Relaxed structures from a DFT study of the recoil ejection of N from the surface of initially bare Cu(110), then modified (added N: 1.4 per nm²)

They can include metastable forms, forms that only their symmetry keeps from distorting, and reference structures, such as a clean host or a free molecule. Many lattices were held, and may come from another functional. Learned potentials proposed many of the starting structures, and made any amorphous part.

A slab (64 Cu and 1 N atoms), relaxed in r2SCAN with the first 24 atoms held:
65
Lattice="10.07 0 0 0 7.1206 0 0 0 23.2" pbc="T T F"
Cu 1.259 1.78 2
Cu 3.776 1.78 2
Cu 6.294 1.78 2
Cu 8.811 1.78 2
Cu 1.259 5.34 2
Cu 3.776 5.34 2
Cu 6.294 5.34 2
Cu 8.811 5.34 2
Cu 0 0 3.259
Cu 2.518 0 3.259
Cu 5.035 0 3.259
Cu 7.552 0 3.259
Cu 0 3.56 3.259
Cu 2.518 3.56 3.259
Cu 5.035 3.56 3.259
Cu 7.552 3.56 3.259
Cu 1.259 1.78 4.517
Cu 3.776 1.78 4.517
Cu 6.294 1.78 4.517
Cu 8.811 1.78 4.517
Cu 1.259 5.34 4.517
Cu 3.776 5.34 4.517
Cu 6.294 5.34 4.517
Cu 8.811 5.34 4.517
Cu 7.557 0.006 5.796
Cu 10.065 0.006 5.796
Cu 2.513 3.569 5.796
Cu 5.039 3.569 5.796
Cu 7.557 3.555 5.796
Cu 10.065 3.555 5.796
Cu 2.513 7.112 5.796
Cu 5.039 7.112 5.796
Cu 3.775 1.78 6.985
Cu 1.27 1.78 7.07
Cu 6.281 1.78 7.069
Cu 8.81 1.78 7.115
Cu 1.24 5.34 7.068
Cu 3.775 5.34 7.072
Cu 6.31 5.34 7.068
Cu 8.81 5.34 7.073
Cu 7.553 3.598 8.344
Cu 10.067 3.598 8.344
Cu 7.553 7.083 8.344
Cu 10.067 7.083 8.344
Cu 2.501 3.651 8.362
Cu 5.049 3.65 8.361
Cu 2.501 7.03 8.362
Cu 5.049 7.03 8.361
Cu 3.774 1.78 9.323
Cu 1.171 1.78 9.544
Cu 6.378 1.78 9.544
Cu 8.81 1.78 9.688
Cu 8.809 5.34 9.703
Cu 1.33 5.34 9.848
Cu 6.219 5.34 9.847
Cu 3.775 5.34 9.874
Cu 0.004 0.011 10.833
Cu 7.545 0.011 10.833
Cu 0.004 3.55 10.833
Cu 7.545 3.549 10.833
Cu 2.526 0.279 10.897
Cu 5.024 0.278 10.897
Cu 2.526 3.282 10.897
Cu 5.025 3.283 10.897
N 3.778 1.781 11.271
